Computed values

trigonal SrIrPdO6 [#149] was studied in PET-OMat-S (machine-learned potential), where its elastic stiffness constant C44 equals 33.91 GPa, its Hill-averaged Poisson ratio equals 0.320, its polycrystalline longitudinal elastic wave velocity v_l equals 4.726 km s⁻¹, its aggregate shear-wave velocity V_S equals 2.433 km s⁻¹ and its θ_D from elastic constants equals 333.2 K.